crystal  space group  case  method  remark  result
free pair of neutral oxygen and zinc atoms  -  unrestricted formalism, lowest electronic state obtained  scalar-relativistic r²SCAN  -  ⟨S²⟩ value at R = 0.125 Å 0.00; ⟨S²⟩ value at R = 0.15 Å 0.00; ⟨S²⟩ value at R = 0.2 Å 0.00; ⟨S²⟩ value at R = 0.25 Å 0.00; ⟨S²⟩ value at R = 0.3 Å 0.00; ⟨S²⟩ value at R = 0.35 Å 0.00
amorphous In-Ga-Zn oxide (In:Ga:Zn = 4:2:3)  -  In atom (with a share of the trapped electrons; neighbours O at 2.20, 2.21, 2.33, 2.37 and 2.39 Å; nearest metal In at 3.18 Å; 2.86 Å from the defect) at interstitial H (charge -1; as a hydroxyl; nearest metals Zn at 2.5 Å, In at 2.7 Å, In at 2.7 Å, In at 2.9 Å and Ga at 3.1 Å)  LAK ΔSCF on r²SCAN geometries  not checked against measurements; a learned potential made the glass; it may ionize in a larger cell; metals trap two of the electrons, and in HSE06 such forms are almost never as stable as charge +1; without the cell's charged background, about 0.2 eV higher per unit of positive charge  In 3d core-level binding energy shift relative to the In average in the defect-free film -0.14 eV
amorphous SiO2 slab bearing 4.1 OH per square nanometer of surface  -  band of the Si-O stretch of OH bonded to Si (the 2nd highest in wavenumber of 3 such; one mode per cell) at the reacting site after the step O-SiHCl2* + H2O → O-SiHCl(OH)* + HCl (earlier: SiHCl3 binds at O-H and loses Cl as HCl), in-plane cell area of 1.5 nm²  r²SCAN+rVV10  such values missed their lab check in r2SCAN+rVV10; one small patch, and a learned potential made the glass; the product may have lower forms  ω_harm 985 cm⁻¹
amorphous TiO2 surface bearing 4.1 OH groups per nm²  -  H2 adsorbed on a full inhibitor layer of ethanol (bound by EtOH + OH* → C2H5O* + H2O; 4.1 per nm²), A = 1.46 nm² per cell  transition-state theory on HSE06-D3(BJ)//r²SCAN+rVV10  r2SCAN+rVV10 missed its lab check on layers' densities and losses; one patch of a glass that a learned potential made  Arrhenius Ea for molecular desorption at 250 °C 0.02 eV; log10 k_des (k_des in s⁻¹) for desorption of the intact molecule at 150 °C 12.4; log10 k_des (k_des in s⁻¹) for desorption of the intact molecule at 250 °C 12.5; log10 k_des (k_des in s⁻¹) for desorption of the intact molecule at 350 °C 12.5; log10 k_des (k_des in s⁻¹) for desorption of the intact molecule at 450 °C 12.5
β-Si3N4  P63/m  C on Si's site next to P on Si's site, charge -3, C1 symmetry, atom: the defect's C, with 2 N, 1 P and 1 Si as neighbours  r2SCAN  the defect has a further local mode, which wasn't calculated; further local modes may be missing  highest local vibrational mode (LVM) frequency with only this atom allowed to move 866 cm⁻¹; ν̃_E (intermediate-stiffness axis, all other atoms fixed) 780 cm⁻¹; single-atom vibrational frequency in the softest direction with all other atoms frozen 684 cm⁻¹
gaseous As(vinyl)2  -  name: divinylarsenic  ωB97M-V//ωB97X-D3(BJ)  -  As 4p AO contribution to the ionized MO (vertical ionization) 68 %; C 2p AO contribution to the ionized MO (vertical ionization) 31 %; RMS radius of the vertically ionized orbital 2.1 angstrom
ceria (CeO2)  Fm-3m  interstitial Na  r2SCAN  -  Q_Bader(Na), q = +1 0.84 e
gaseous bis(trimethylsilyl)tellurium (Te(SiMe3)2)  -  C atom (bonded to 3 H and Si; one of 6 alike), isolated gas-phase molecule  r²SCAN+rVV10  -  internuclear distance of the carbon-hydrogen bond 1.09 angstrom; internuclear distance of the carbon-silicon bond 1.87 angstrom
amorphous InGaZnO4 with a low mass density of 4.75 g cm⁻³  -  O atom (bonded to 1 In and 3 Zn at 1.93 to 2.19 Å), quenched sample no. 3, free of defects  r2SCAN  such values missed their lab check; a learned potential made the glass  ¹⁷O quadrupole coupling constant (C_Q) -2.67 MHz; quadrupolar asymmetry 0.84
perovskite phase of CaTiO3  -  (001) film, biaxial ε∥ = 0%, SG Pnma, pc axes a ≤ b  PBEsol  the same calculation in r2SCAN+rVV10 missed its lab check; r2SCAN+rVV10 missed a lab check of how strain shifts anatase's soft mode  soft phonon frequency for polarization along a 38 cm⁻¹; soft-mode frequency ωs in the b direction 40 cm⁻¹; frequency of the c-polarised soft phonon 38 cm⁻¹; ratio of the soft-mode dielectric strength to the ionic permittivity along a 0.49; soft-mode fraction of the ionic dielectric constant along b 0.90; c-axis soft-mode contribution normalized to the c-axis ionic dielectric constant 0.86
isolated Ru adatom on Ta(110) with 25% Pt in the top layer  -  -  RPBE  the same calculation in r2SCAN+rVV10 missed its lab check on metal adatoms; the added element's arrangement is assumed  energy change on adsorbing an isolated atom on the surface (negative if bound) -5.803 eV
B-substituted wurtzite GaN (16.7% cation-site substitution)  -  (0001)-oriented film at -2% biaxial strain, single Ga40B8N48 special quasirandom structure  r²SCAN+rVV10  -  average AIM (Bader) charge of Ga 1.66 e; average AIM (Bader) charge of B 2.24 e; average AIM (Bader) charge of N -1.76 e
free pair of neutral germanium and selenium atoms  -  unrestricted formalism, lowest electronic state obtained  scalar-relativistic r²SCAN  -  Nα − Nβ at R = 2 Å 0.00
substitutional Ag at a site 4.4 Å below the Ir(111) surface  -  -  rev-vdW-DF2  -  signed vertical distance of Ag above the clean slab's top atoms -4.39 angstrom; Δr(Ag) relative to the lattice site 0.01 angstrom; Ag–Ir NN distance 2.77 angstrom; atoms-in-molecules (AIM) charge of silver 0.13 e; maximum atomic displacement d_max in the host 0.06 angstrom
substitutional aluminum on an zirconium site in a-Ru50Zr50  -  mean of the per-site values  r2SCAN  this method missed its lab check; a learned potential made the glass; only 1 site gave a value; sites were chosen for an easy hop of the host's atom  vacancy-mechanism activation energy referenced to Zr self-diffusion, ΔEm − Eb with Eb positive for attraction -0.02 eV
Si(100)-(2×1), with one OH and one H on each dimer, and every OH on the same side of the row  -  reaction O-H* + O-MoO2Cl* → (O)2MoO2* + HCl (later ligand exchange; following O-H* + MoO2Cl2 → O-MoO2Cl* + HCl; the grafted Mo is bonded to one O of the surface), 1.18 nm² cell  RPBE//r²SCAN+rVV10  not checked against measurements  overall reaction energy, products separated 0.56 eV; energy change of reaction up to the adsorbed products 0.58 eV; energy of desorption of the gaseous product -0.02 eV